Computed values

formula	system	theory	remark	net per-cycle Mo growth at 200 °C [atoms/nm²]
thermal ALD of Mo on Mo(321) from MoCl4, then B2H6	doses: 10 Pa for 2 s then 100 Pa for 10 s, with 5 s purges	a mean-field microkinetic model on rev-vdW-DF2 (worse than guessing on published processes)	this model missed its lab check; every site acts as a step edge in the model; saturation is unsure, as dense layers rebuild the surface; self-limited growth, with solid MoB2 favoured	0.17